Compound; Space group; Case; Theory; Remark; Surface energy σ [J m⁻²]
La13Ir3O24; R-3; (3-2-12) surface; r2SCAN; -; 0.9
zirconium telluride (Zr2Te); #129; (001) slab; r2SCAN; -; 0.1
iron cobalt phosphide (FeCoP); #216; (100) slab; r2SCAN; -; 1.5
BiLaCaSrO6; #7; (11-2) slab; r2SCAN; may be polar; 1.2
silver bismuth sulfide (Ag3BiS3); #161; (0001) slab; r2SCAN; -; 0.4
BeB6C; #12; (31-1) slab; r2SCAN; -; 2.7
RhGeRuTe3; #4; (101) slab; r2SCAN+rVV10; -; 0.9
Ir2Te3Se3; Fdd2; (103) surface; r2SCAN+rVV10; may be polar; 0.8
Fe-Co-Sn compound Fe2CoSn3; #65; (110) slab; r2SCAN; -; 0.9
TiLiSiO4; #62; (010) slab; r2SCAN; may be polar; 1.2
K-Mg-Sn compound K2MgSn; #63; (010) slab; r2SCAN; -; 0.2
Ag-Au-Zn compound AgAuZn2; #225; (111) slab; r2SCAN; -; 1.0
Cu5PdSe4; P-4; (001) surface; r2SCAN; -; 0.4
silver mercury cadmium telluride (AgHgCdTe3); #12; (11-8) slab; r2SCAN; -; 0.2
Fe-Zn compound FeZn2; #123; (110) slab; r2SCAN; -; 1.3
Sn2InTe2Br; #11; (10-1) slab; r2SCAN+rVV10; -; 0.3
AlCuSi2P4; #82; (211) slab; r2SCAN+rVV10; -; 1.3
Ca-Ga compound CaGa4; #139; (112) slab; r2SCAN; -; 0.6
MgSr2TeO6; #12; (10-1) slab; r2SCAN; -; 1.4
Cs2NH2; #5; (010) slab; r2SCAN+rVV10; -; 0.1
Hf-Fe-Co compound HfFeCo; #74; (101) slab; r2SCAN; -; 2.7
lanthanum niobium oxide (LaNb2O6); #12; (10-1) slab; r2SCAN; perhaps lowered by a distortion; 0.7
sodium molybdenum oxide (NaMo2O5); #2; (001) slab; r2SCAN; -; 0.4
Li-Mg-Bi compound Li7MgBi; #156; (20-21) slab; r2SCAN+rVV10; -; 0.6
Zn4PSeSCl; #7; (230) slab; r2SCAN; perhaps lowered by a distortion; 0.4
calcium aluminum oxide (Ca2Al6O11); #12; (310) slab; r2SCAN; -; 1.3
Th2Pa2O9; P-3m1; (10-10) surface; r2SCAN; -; 1.1
zirconium nickel germanide (ZrNi4Ge2); #136; (211) slab, no spin; LDA; -; 2.1
ZnAl2GeN4; Pmn21; (110) surface; r2SCAN; -; 2.0
ZrZn2Al; P4/mmm; (001) surface; PBEsol; -; 1.8
Fe16Rb4GeTe19; #5; (20-1) slab; r2SCAN; -; 0.3
barium copper oxide (BaCu3O4); #65; (001) slab; r2SCAN+U+rVV10; -; 0.7